Calculations on Cs4AuAgAs2 (space group C2/m) with r²SCAN+D3(BJ)-ATM yield a lowest optical phonon at the zone centre (negative if imaginary) of 37.90 cm⁻¹.